r²SCAN predicts that a pair made of a C atom occupying a S lattice site and a S vacancy in 2H-molybdenum disulfide in P6₃/mmc, no. 194 (2H polytype, at the measured lattice, charge 0, C3v symmetry) has a mean C–Mo distance (defect C to 3 Mo neighbours) of 1.957 angstrom and a net spin magnetic moment of 0 Bohr magnetons.